DFT results

When CrRu2 (Cmcm) is calculated with r2SCAN, the bulk modulus B0 is 242 GPa.

We ran r²SCAN+rVV10 on MgSO4·4H2O (No. 1) and found that its bulk modulus B0 is 34 GPa.

We ran r2SCAN on Ta4C3 (No. 166) and found that its bulk modulus B0 is 303 GPa.

We ran r2SCAN on Be2Al6O11 (P21) and found that its bulk modulus B0 is 233 GPa.

When BP3N6 (No. 5) is calculated with r2SCAN, the bulk modulus B0 is 163 GPa.

When FeIr2Zn (No. 225) is calculated with r2SCAN, the bulk modulus B0 is 251 GPa.

When TiTaO4 (No. 88) is calculated with r²SCAN+U, the bulk modulus B0 is 226 GPa.

When Mn4Co4C (I4/mmm) is calculated with r2SCAN, the bulk modulus B0 is 189 GPa.

When ReB (No. 63) is calculated with r2SCAN, the bulk modulus B0 is 358 GPa.

We ran r2SCAN on HfRh2Sn2 (No. 59) and found that its bulk modulus B0 is 142 GPa.

When W2Be2C3 (P63/mmc) is calculated with r2SCAN, the bulk modulus B0 is 315 GPa.

We ran r2SCAN on manganese disilicide (No. 139) and found that its bulk modulus B0 is 175 GPa.

We ran r2SCAN on Ti2VN4 (No. 227) and found that its bulk modulus B0 is 259 GPa.

We ran r²SCAN+rVV10 on LuCuTe2 (No. 166) and found that its bulk modulus B0 is 62 GPa.

When PbFeO(BO3) (Pnma) is calculated with r²SCAN+U+rVV10, the bulk modulus B0 is 79 GPa.

We ran r2SCAN on Co2NiGa4 (No. 139) and found that its bulk modulus B0 is 154 GPa.

We ran r²SCAN+rVV10 on barium zirconium selenide (No. 62) and found that its bulk modulus B0 is 65 GPa.

We ran r²SCAN+U on Cu3TiO4 (No. 12) and found that its bulk modulus B0 is 109 GPa.

We ran r2SCAN on ZrFe4Si2 (No. 58) and found that its bulk modulus B0 is 149 GPa.

When Mn8Ni6ZnGaSb8 (No. 216) is calculated with r2SCAN, the bulk modulus B0 is 97 GPa.

We ran r2SCAN on Ga3VO7 (No. 160) and found that its bulk modulus B0 is 153 GPa.

We ran r2SCAN on CaMnN2 (No. 14) and found that its bulk modulus B0 is 83 GPa.

We ran r2SCAN on NbVO5 (No. 62) and found that its bulk modulus B0 is 115 GPa.

When Cr3Ge (No. 123) is calculated with r2SCAN, the bulk modulus B0 is 89 GPa.

We ran r2SCAN on CdCoFe2V2O10 (No. 31) and found that its bulk modulus B0 is 90 GPa.

We ran r2SCAN on Cr2Mn4GeSiC2 (No. 121) and found that its bulk modulus B0 is 137 GPa.

We ran r²SCAN+rVV10 on KNiC13NF4 (No. 1) and found that its bulk modulus B0 is 80 GPa.

When CuV2O4 (No. 15) is calculated with r²SCAN+U, the bulk modulus B0 is 168 GPa.

We ran r²SCAN+rVV10 on CaB2C2 (No. 64) and found that its bulk modulus B0 is 137 GPa.

When Li6Cu5AuAs2OCl2 (No. 123) is calculated with SCAN, the bulk modulus B0 is 53 GPa.

When Sc2Te (P63/mmc) is calculated with r²SCAN+rVV10, the bulk modulus B0 is 60 GPa.

We ran r2SCAN on TcMn2B (Cmcm) and found that its bulk modulus B0 is 185 GPa.